DFT results

With BEEF-vdW on rescaled rev-vdW-DF2 geometries, we obtain for Ta_Mo in MoSi2(10-11) (hexagonal, Si termination, site depth 2.4 Å) (remark: the same calculation in rev-vdW-DF2 missed its lab check on pure metals) an energy to replace one molybdenum atom with tantalum using the elemental solids as reservoirs of 0.32 eV and an energy of the impurity at this site relative to the same kind of site 4.6 Å deep (negative means more stable here) of 0.20 eV. With rev-vdW-DF2, we obtain for a single F-for-Ti substitution 1.8 Å under the terminating Si plane of C54 TiSi2(111) (a < b < c setting, F relaxes off-site) (remark: this method missed its lab check on pure metals; the clean surface is partly reconstructed; metastable, as the impurity lies lower away from the site) an incorporation energy of F in place of Ti (F supplied by gaseous HF minus ½ H2, displaced atom going to crystalline Ti) of 2.74 eV and an energy of the impurity at this site relative to the same kind of site 4.7 Å deep (negative means more stable here) of -1.57 eV.